Computed values

the reaction CH3CH2I* → C2H5* + I* on Mo(110) precovered with 1.8 CH2CHCHCH2 per nm², 1.12 nm² cell by RPBE//rev-vdW-DF2 (remark: not checked against measurements; the layer has a lower arrangement that the search missed) => reaction energy (each species adsorbed separately) -1.64 eV
HCHO* → CH2* + O* on Ir(111) precovered with 1.9 hfac nm⁻², 1.61 nm² cell, hfac: hexafluoroacetylacetonate by r2SCAN+rVV10//rev-vdW-DF2 (remark: not checked against measurements) => reaction energy (each species adsorbed separately) -0.09 eV